r2SCAN-D4//ωB97X-D3(BJ) run on gas-phase dissociative ionization e⁻ + In(NMe2) → In⁺ + NMe2 + 2 e⁻ (remark: not checked against measurements) finished: thermodynamic threshold (T = 0 K) = 8.24 eV
r2SCAN+rVV10 run on polar orthorhombic (Pca21) Hf0.75Zr0.25O2 with uncompensated vacancies on 1.56% of the O sites, stress-free, one quasi-random Hf24Zr8O63 cell, single domain, axis 1 the long one and 3 along the polarization as counted from fluorite (remark: not checked against measurements) finished: elastic tensor component C11 = 398 GPa, elastic tensor component C22 = 403 GPa, elastic tensor component C33 = 382 GPa, elastic tensor component C23 = 129 GPa, elastic tensor component C13 = 117 GPa, elastic tensor component C12 = 156 GPa
r2SCAN+rVV10 run on fluorinated (-111) surface of monoclinic ZrO2 with 18.0 F atoms per nm², ligand transfer F* + BCl3 → Cl* + BFCl2, which hands Cl to a top Zr atom (originally bonded to 5 F and 3 O), 1.33 nm² cell (remark: this method missed its lab check on barriers; a higher saddle may lie on the way; the starting site has a lower form; the surface is metastable, as it has a lower form) finished: intrinsic activation energy (relative to the adsorbed reactant) = 0.45 eV, transition state energy with respect to the separated reactants = 0.00 eV, reverse reaction barrier with an intermediate as the initial state = 0.17 eV
RPBE on rescaled r2SCAN geometries run on cubic Ir in Fm-3m, free-standing (100) slab, 1.16 nm thick,, 6 atomic layers, with 6.7 O atoms/nm² adsorbed in an ordered layer on the top face, 300 K, current along [001] (remark: not checked against measurements) finished: Sharvin conductance per width GSh/W at a Fermi-level offset of -0.2 eV = 19.8 G₀/nm, Sharvin conductance per width GSh/W at a Fermi-level offset of -0.1 eV = 19.4 G₀/nm, Sharvin conductance per width GSh/W at a Fermi-level offset of +0.1 eV = 20.3 G₀/nm, Sharvin conductance per width GSh/W at a Fermi-level offset of +0.2 eV = 20.2 G₀/nm
DFT (r2SCAN) run on interstitial H in amorphous In-Zn oxide (In:Zn = 1:1), mean over sites (remark: a learned potential made the glass; not checked against measurements; some of its traps are shallow in r2SCAN, and may ionise in a larger cell) finished: formation energy difference ΔEf (OH adjacent to two trapped electrons − hydride, q = -1) = -0.40 eV
hybrid DFT (HSE06) run on orthorhombic N2OSi2 in Cmc21, Si vacancy (V_Si), net spin 0 μB at charge -2 and 1 μB at charge -3, in a metastable form at charge -2 (remark: a lower electronic state was found; such values missed their lab check) finished: relaxation energy in charge state -2, from the equilibrium geometry of charge state -3 = 2.02 eV, relaxation energy in charge state -3, from the equilibrium geometry of charge state -2 = 3.76 eV
r2SCAN+rVV10 run on unsupported 2-cation-layer (010) slab cleaved from ferroelectric o-Hf0.5Zr0.5O2 (Pca21), polar axis c, Hf and Zr in alternate planes, with 2 H2O taken up on each face per 27 Å² cell (remark: not checked against measurements) finished: effective CN in cation plane 1, numbered from the surface inward and averaged over both faces = 6.7
HSE06 on r2SCAN geometries run on amorphous InGaZnO4, O atom (bonded to 1 Ga and 2 Zn; 2.82 Å from the defect) at interstitial H (charge -1; as H on metal; nearest metals In at 1.8 Å, Zn at 2.0 Å, Ga at 2.9 Å, Ga at 3.0 Å and Ga at 3.2 Å) (remark: such values missed their lab check; a learned potential made the glass; usually not the lowest form at this charge; includes a lasting rearrangement of the glass) finished: electric quadrupole coupling constant C_Q of the O-17 nucleus = 3.80 MHz